First-principles data

crystal	space group	case	theory	result
Cs4Ti3S14	C2/c	Nb substituting for Ti (8-fold site), 1 in 6	PBEsol	net spin magnetic moment per cell 1 μB; maximum spin magnetic moment on a single atom 0.312 μB
orthorhombic TaMoSi(100) slab	Pnma	13.6 Å film	AM05	electronic density of states near the Fermi level (within about 0.2 eV) 0.706 states/eV per atom